Calculated properties

Q: What does optB88-vdW//rev-vdW-DF2 give for MoF6* + Si* -> MoF5* + SiF* on Mo (110) (remark: the same calculation in rev-vdW-DF2 missed its lab check; an adsorbed state has a lower form, perhaps behind a barrier; only an estimate, as no saddle converged; further bonds break past the saddle)?
A: The activation barrier from the separately adsorbed reactants is 0.55 eV.

Q: What does rev-vdW-DF2 give for the reaction CHCCHCCCHCHO* + O* → CHCCHCCCHCO* + OH* on Ru(10-11) (remark: this method missed its lab check; a lower path, on which other bonds change too, may exist; the barrier may be far too high, as the path may not begin at the reactant's lowest pose)?
A: The activation barrier from the separately adsorbed reactants is 1.71 eV.